Task: estimate the DFT-HSE06 result for a Sc dopant on an Al site (ScAl) in AlInP2 [P-4m2].
Answer: nearest-neighbor Sc-P distance (charge state 0) 2.53 Å and scandium displacement from the lattice site in the 0 charge state 0.01 Å